First-principles data

When Sc6Os7Al16 [Fm-3m] is calculated with DFT-r2SCAN, the E_form is -0.66 eV atom⁻¹.
When ilmenite-type LiNbO3 is calculated with DFT-r2SCAN, the E_form is -2.77 eV atom⁻¹. As measured, LiNbO3 (R3c) has a formation enthalpy of -1338 kJ/mol.
When LiSr2ReN4 [P21/m] is calculated with r²SCAN+rVV10, the E_form is -1.07 eV atom⁻¹.
We ran r²SCAN+rVV10 on BaZrN2 [P4/nmm] and found that its E_form is -1.60 eV atom⁻¹.